Simulation summary

compound	symmetry	system	theory	remark	result	observed
orthorhombic CaNi3Zn2	Cmmm, No. 65	-	r²SCAN+rVV10	-	net magnetic moment μ 0.0 μB per atom	-
(010)-oriented orthorhombic ErNiAl4 surface	Cmcm, No. 63	non-spin-polarized	DFT (r2SCAN)	-	workfunction 4.1 eV	-
wurtzstannite CZGS	-	-	AMSET without the carriers' screening of phonons (r²SCAN's bands fitted to HSE06's, with spin-orbit coupling)	-	μ_p at 600 K from AMSET 19 cm²/Vs; (S²σ)_max for hole doping (AMSET, T = 600 K) 12.4 μW/(cm K²); p-type Seebeck coefficient S (10¹⁹ cm⁻³, 600 K, AMSET) 399 μV/K; dimensionless figure of merit at 600 K, optimized over hole concentration, for an assumed phonon thermal conductivity 0.40; AMSET hole mobility along the second-best axis at 600 K 11 cm²/Vs; Fröhlich scattering rate for holes in the pristine material at 600 K 93.6 per ps	-
CdZn2Te3	Cc	-	DFT (r2SCAN)	-	calculated VBM–CBM gap 1.5 eV	-
tetragonal LiCuIn2Se4	I-4, No. 82	-	Boltzmann equation in r²SCAN+rVV10	-	fraction of the phonon thermal conductivity carried by interband tunneling at 300 K (r2SCAN BTE) 1.23 %; max/min LTC anisotropy at 300 K (DFT-r2SCAN + BTE) 1.07; r2SCAN BTE phonon thermal conductivity κ_ph in the direction of poorest heat conduction at 300 K 5.56 W/m-K; average frequency-normalised phonon broadening at 300 K from r2SCAN including dispersion interactions 1.6 %; average κ_L at 300 K (BTE, r2SCAN) 5.69 W/m-K	-
wurtzite InSb	P63mc	-	r²SCAN+rVV10	-	calculated direct band gap 0.13 eV	InSb (zincblende, F-43m): band gap = 0.17 eV (300 K)
Gd2ZrO5	P21/c	-	DFT (r2SCAN)	-	average volume per atom 14 Å3/atom	-
tetragonal BiThTe	P4/nmm, No. 129	-	isotropic Eliashberg theory in r²SCAN	-	T_c obtained from the isotropic Eliashberg equations with the r²SCAN functional 0.0 K	-
(10-12)-oriented trigonal Ra2BaO3 surface	P-3m1, No. 164	-	DFT (r2SCAN)	-	surface energy γ 0.4 J m⁻²	-
monoclinic Cu2ZnSiSe2S2	C2, No. 5	-	DFT (r2SCAN)	-	net magnetic moment μ 0.0 μB per atom	-
tetragonal Zn2SiS4	I-42m, No. 121	-	r²SCANh	-	ΔH_f -0.9 eV per atom	-
Cr3B4	Immm	-	DFT (PBEsol)	-	net magnetic moment μ 0.0 μB per atom	-
tetragonal SrZnPF	P4/nmm, No. 129	-	HSE06 with spin-orbit coupling where it matters, at 300 K	-	conduction-band DOS effective mass from HSE06 0.39 m0	-
orthorhombic La3Ir	Pnma, No. 62	-	DFT (r2SCAN)	-	ΔH_f -0.5 eV per atom	-
orthorhombic MgSi2O5	Pbam, No. 55	-	DFT (r2SCAN)	-	high-frequency dielectric constant ε_∞ (r2SCAN) 3.05	-
orthorhombic Sr3Sn4	Cmcm, No. 63	-	DFT (r2SCAN)	-	average volume per atom 33 Å3/atom	-
(130)-oriented orthorhombic Rb2MgTe2 surface	Ibam, No. 72	-	r²SCAN+rVV10	-	surface energy γ 0.3 J m⁻²	-
orthorhombic Zn2Ni11O13	Immm, No. 71	-	r²SCAN+U	-	calculated density 6.81 g/cc; decomposition energy ΔE_d (compound minus competing phases) 18 meV atom⁻¹	-
monoclinic Rb2In2As2O	C2/m, No. 12	-	r²SCAN+rVV10	-	average volume per atom 27 Å3/atom	-
trigonal Y2ZrN3	P-3m1, No. 164	-	DFT (r2SCAN)	-	rms electron velocity at the Fermi level 8.02 10⁵ m/s; plasma energy along the a direction 5.20 eV; ħω_p,b 5.20 eV; ħω_p,c 3.53 eV	-
trigonal InSiO3	P-31m, No. 162	-	hybrid DFT (HSE06)	-	calculated direct band gap 4.35 eV	-
cubic ordered Cd0.25Zn0.75Te	P-43m, No. 215	-	strained cells' stresses (r²SCAN+rVV10)	-	longitudinal (P-wave) modulus fed into AMSET 77 GPa	-
monoclinic TlY5Te5	C2/m, No. 12	-	Boltzmann equation in r²SCAN	-	fraction of the phonon thermal conductivity carried by interband tunneling at 300 K (r2SCAN BTE) 3.09 %; r2SCAN average phonon linewidth-to-frequency ratio at 300 K 0.9 %	-
Fe3Ni13	P-6m2	-	r²SCAN+DMFT at 600 K with a fixed double counting	-	daylight transmittance of a 10 nm film of the metal from dynamical mean-field theory 26 %; paramagnetic gap from the DMFT optics calculation 0.0 eV; conductivity spectral weight from 0 to 0.5 eV in DMFT, normalised to its band-theory value 67 %; DMFT absorption coefficient at 5000 nm 35.9 per μm; DMFT reflectance at 5000 nm 87 %; share of incident solar energy absorbed by a flat surface in DMFT 30.4 %	-
orthorhombic Cu3Se2S	Cmcm, No. 63	-	Boltzmann equation in r²SCAN	without scattering by electrons; metallic, and in good metals electrons carry most of the heat; the lattice part leaves out scattering by electrons, so may be too high	max/min LTC anisotropy at 300 K (DFT-r2SCAN + BTE) 2.90; r2SCAN BTE phonon thermal conductivity κ_ph in the direction of poorest heat conduction at 300 K 1.10 W/m-K; average κ_L at 300 K (BTE, r2SCAN) 2.41 W/m-K	-
orthorhombic Ca3In2As4	Pnnm, No. 58	-	r²SCAN+rVV10	-	ΔH_f -1.0 eV per atom	-
Sc4Bi2O	I4/mmm	-	DFT (r2SCAN)	-	mean imaginary relative permittivity ε″ due to interband transitions in the 800–2500 nm range 24.6; mean absorption cross section per unit volume of a small sphere in water at wavelengths from 700 to 1350 nm 9.3 μm² per μm³; mean absorption cross section per unit volume of a small sphere in water at wavelengths from 400 to 700 nm 13.1 μm² per μm³	-
chalcopyrite LiGaTe2	I-42d	-	r²SCAN with the gap of HSE06, with independent particles	-	k (film, λ = 248 nm) 1.57; index of refraction of the film at 248 nm 2.76	-
tetragonal Ag2BeSnTe4	I-4, No. 82	-	hybrid DFT (HSE06)	-	calculated direct band gap 1.16 eV	-
tetragonal CuGa2AsSe2	I-4m2, No. 119	temperature: 300	Boltzmann equation in the hybrid HSE06	-	average lattice thermal conductivity at 300 K from the Boltzmann transport equation (HSE06) 8.60 W/m-K; κ_L along the lowest-κ direction at 300 K (HSE06, BTE) 6.21 W/m-K; HSE06 Boltzmann-transport lattice thermal conductivity anisotropy (highest/lowest direction) at 300 K 1.58; HSE06-BTE average phonon linewidth normalized by frequency at 300 K 1.51 %; proportion of lattice thermal conductivity due to interband phonon tunnelling at 300 K (Boltzmann transport, HSE06) 1.07 %	-
rhombohedral CuSn2Sb3	R3m, No. 160	-	r²SCAN+rVV10	-	shear modulus 16 GPa; modulus of elasticity in tension 44 GPa	-
rhombohedral Ba12PtAu6	R-3, No. 148	-	DFT (r2SCAN)	-	electrical resistivity at 300 K 182 μΩ-cm	-